Compound	Space group	Case	Theory	Result
Ce1 O4 Sr2	I4/mmm	-	PBE	density 5.00 g/cm³; energy above competing phases 161 meV/atom; cohesive energy 5.79 eV/atom
LiMn3Fe2S6	C2	-	r²SCAN	volume 20.3 Å³/atom
Ca1 Cl4 Ge2	P-3m1	-	HSEsol	magnetic moment 0.00 μB/atom
Cr2 Mo1 Si6	C222	-	r²SCAN	density 5.56 g/cm³; energy above competing phases 48 meV/atom; cohesive energy 4.80 eV/atom
As2 Ba1 O6	P-31m	-	HSE06	computed band gap 5.46 eV
Co3 Ni1 Zr2	R-3m	-	r²SCAN	largest atomic moment 1.55 μB; magnetisation 0.46 T; size of the spin polarisation at Fermi level 4 %; lead of parallel spins over the best other order 5 meV per magnetic atom
Be4 S5 Zn1	P3m1	-	HSE06	computed least direct gap 4.82 eV; density 2.83 g/cm³; energy above competing phases 41 meV/atom
CuZr3S6	R-3	compare: mixture	PBEsol against the same mixture	energy in PBEsol above the mixture of its competing phases 26 meV per atom
KCo2F6	P21/m	-	r²SCAN+U	magnetic moment 0.11 μB/atom
Cl3 Co1 K1	Pm-3m	-	r²SCAN+U fit to orders, Monte Carlo	Néel temperature by the fit to orders 212 K
Ce1 Li1 Os1 Si2	P4/nmm	-	r²SCAN	magnetic moment 0.16 μB/atom
Fe1 Ir6 Mn3	Pmma	-	r²SCAN	formation energy -0.27 eV/atom
Co4 O9 Sr4	P2/m	-	r²SCAN+U	formation energy -2.05 eV/atom
B2 Be1 C2	P-4n2	-	r²SCAN	computed least direct gap 1.55 eV
Fe1 Mo1 O4	P-1	-	r²SCAN+U	largest atomic moment 3.39 μB; magnetisation 0.00 T; lead of parallel spins over the best other order -8 meV per magnetic atom
LiTiO2	I41/a	-	r²SCAN+U	largest atomic moment 0.67 μB; magnetisation 0.00 T
Co1 Li1 O4 P1	Pc	-	PBE+U	density 3.04 g/cm³
SrCa2MgSn2	I-42d	-	r²SCAN	magnetic moment 0.00 μB/atom
Cu1 Mn1 O4 V1	Imma	-	r²SCAN	magnetic moment 0.00 μB/atom
LiHCl2	P63/mmc	-	rev-vdW-DF2	density 1.70 g/cm³; energy above competing phases 205 meV/atom
Be2B2PN5	C2	-	r²SCAN	magnetic moment 0.00 μB/atom
Hg1 Na2 Se4 Sn1	I-42m	-	r²SCAN+rVV10	formation energy -0.70 eV/atom
RbCdCl3	Pnma	-	r²SCAN+rVV10	magnetic moment 0.00 μB/atom
Ir3 Si5 Y2	Ibam	-	r²SCAN	volume 16.5 Å³/atom